Task: estimate the HSE06 on r²SCAN geometries result for an O atom (bonded to 1 Ga and 2 Zn; 2.90 Å from the defect) at interstitial H (charge -1; as a hydroxyl; nearest metals Ga at 2.3 Å, Zn at 2.6 Å, Ga at 2.6 Å, In at 2.8 Å and In at 2.8 Å) in amorphous mixed oxide of indium, gallium and zinc in the atomic proportions 2:1:3 (remark: such values missed their lab check; a learned potential made the glass; metals trap two of the electrons, and in HSE06 such forms are almost never as stable as charge +1; includes a lasting rearrangement of the glass).
Answer: ¹⁷O quadrupolar coupling constant C_Q 3.73 MHz

Q: What does DFT-r2SCAN give for the W-C pair (W(Hf)–C(O)) in HfZrO₄ (Pc) (ordered phase of the alloy, minimum-energy defect configuration at each q) (remark: the supercell may bias an open shell's anisotropy; not checked against measurements)?
A: The biaxial strain coefficient of the formation energy ((001) plane, tensile strain positive) in charge state -1, Fermi energy at the valence-band maximum is -75 meV/% and the strain derivative of the defect formation energy under uniaxial tension along [100], charge state -1, Fermi level at the VBM is -9 meV/%.

Q: What does BEEF-vdW on rescaled rev-vdW-DF2 geometries give for hydrogen diffusion from below toward the θ-CuAl₂(001) surface with Al termination (9.6 hydrogen adatoms per square nanometer (7 per cell), all left on the surface but the most weakly bound, which reaches its best buried site no deeper than 2.15 Å from its best site 2.15 to 5 Å down) (remark: not checked against measurements; a lower minimum on the inner side makes the barrier from there higher; the saddle leads to a state with another adatom moved; not the effective barrier, as the route passes a lower minimum that would trap the atom)?
A: The saddle-point energy relative to the initial site, ZPE not included is 0.33 eV.

Q: What does DFT-HSE06 give for the Si-Nb pair (Si(Hf)–Nb(Hf)) in baddeleyite-type HfO₂ (charge 0, spin 1/2, about C1 symmetry, nucleus: Nb with 7 O at 2.01 to 2.27 Å, part of the defect and with the most spin) (remark: transition-metal guests' couplings missed their lab check; the orbital term is left out, and may be large)?
A: The dipolar ⁹³Nb hyperfine coupling T (A∥ = A_iso + 2T) is -105 MHz.

Task: estimate the rev-vdW-DF2 result for a SnSSe (S-Sn-Se from the bottom) on ZrSe₂ bilayer in AbC AbC stacking (stacking listed bottom to top, anions in uppercase, layers strained to a common in-plane lattice constant) (remark: not checked against measurements).
Answer: out-of-plane potential difference (top minus bottom, in vacuum) 192.1 mV, rigid-layer shear mode frequency 19.5 1/cm and wavenumber of the rigid-layer breathing mode 32.2 1/cm

Q: What does DFT-r2SCAN give for the 12 Zn atoms in amorphous mixed oxide of indium, gallium and zinc in the atomic proportions 4:1:1 (melt-quench model no. 6, without defects) (remark: such values missed their lab check; a learned potential made the glass)?
A: The all-site mean magnitude of C_Q (eQV_zz/h) for ⁶⁷Zn is 19.9 MHz, the ⁶⁷Zn QCC C_Q (mean magnitude over the 9 atoms with oxygen coordination number 4) is 20.8 MHz and the ⁶⁷Zn QCC C_Q (mean magnitude over the 3 atoms with oxygen coordination number 5) is 17.4 MHz.

Q: What does ωB97M-V/SMD//B3LYP-D4 give for the HF-assisted H₂O₂ oxidation of the Si-Si bond of the Si model cluster SiH(SiH₃)F-SiH₃ in aqueous solution (extra explicit H2O: 3, etchant: 1 M and preassociated, oxidation: multistep) (remark: this method missed its lab check)?
A: The relative Gibbs energy of the intermediate adduct (25 °C, separated reactants taken as zero) is 42.4 kJ/mol, the relative free energy of TS2 with respect to the isolated reactants (2 Si-O bonds formed, Si-Si and O-O bonds broken, at 25 °C) is 81.2 kJ/mol and the Gibbs free energy of the product complex relative to the separated reactants at 25 °C is -514.9 kJ/mol.

Task: estimate the BEEF-vdW on rev-vdW-DF2 geometries result for an ordered monolayer of the carboxylic acid C7H6O2 (R-COOH → RCOO* + H*, R = phenyl, H* on a surface anion) on ZrO₂(001) (monoclinic, clean surface) (2.48 molecules/nm², 2 per cell) (remark: this kind of calculation missed its lab check; such changes were mostly too negative; the surface may rebuild to a lower form; includes a rearrangement of the surface).
Answer: work function shift ΔΦ on coating (vacuum-level step, excluding band bending) -1.75 eV

Task: estimate the DFT-r2SCAN result for a Zn atom (bonded to 4 O at 1.96 to 2.12 Å) in amorphous InGaZnO4 (cooled at 3 K/ps) (defect-free, quenched sample 6) (remark: such values missed their lab check; a learned potential made the glass).
Answer: C_Q (e²qQ/h) of ⁶⁷Zn -19.8 MHz and electric field gradient asymmetry parameter 0.25

Task: estimate the TASK result for an Al vacancy close to the Si₃N₄/Al₀.₂₅Ga₀.₇₅N interface for the two polar orientations of Al₀.₂₅Ga₀.₇₅N (1.4 Å deep in Al₀.₂₅Ga₀.₇₅N from interface 2, the N-polar (000-1) face of Al₀.₂₅Ga₀.₇₅N in contact with Si₃N₄, 4-fold N coordinated) (remark: one site in one model; a metastable level in HSE06; includes a wider rearrangement of the stack; the same calculation in HSE06 missed its lab check).
Answer: thermodynamic charge-state transition energy (+3/+2) from the valence band top of Al₀.₂₅Ga₀.₇₅N 0.85 eV and thermodynamic charge-state transition energy (+2/+1) from the valence band top of Al₀.₂₅Ga₀.₇₅N 0.67 eV

Task: estimate the LAK on r²SCAN geometries result for cubic SrTiO3 (Pm-3m) with Ta on 3.7% of the Ti sites (6.2×10²⁰ cm⁻³) (periodic array of neutral dopants, at the undoped r2SCAN lattice, no spin-orbit coupling) (remark: the same calculation in HSE06 missed its lab check; forms that distort the whole host were lower).
Answer: computed dopant-induced band-gap change ΔEg between host-derived band edges 0.078 eV

Task: estimate the rev-vdW-DF2 result for the CCHCHCHCO* fragmentation step giving CHCHCHC* + CO* on an Rh(100) slab (remark: not checked against measurements).
Answer: ΔE_rxn (species adsorbed separately) -0.70 eV